First-principles data

Q: What does r2SCAN+rVV10 give for diethyl sulfide adsorbed on methylated a-SiO2 representing SiOCH, with surface densities of 2.8 nm⁻² for Si-CH3 and 1.4 nm⁻² for OH (lateral cell area: 1.45 nm²) (remark: one patch of a glass that a learned potential made; the slab may have a lower form)?
A: The nearest-neighbor distance from the molecule's S to surface H is 2.20 Å and the total Bader charge of the adsorbed molecule is 0.06 e.